- ordered RbMg0.5Cd0.5F3 (P4/mmm, #123), substitutional chlorine on the fluorine site (next to 2 Cd), 1 out of 18: HSE06 lattice parameter a 5.990 angstrom, lattice parameter c 4.569 angstrom, average distance from the dopant site to its 2 nearest neighbors 2.486 angstrom, relative change in volume per atom 5.686 %
- Mo2SeTe3 (P2/m): r²SCAN+rVV10 lattice parameter a 6.022 angstrom, unit-cell parameter b 3.481 angstrom, lattice parameter c 13.98 angstrom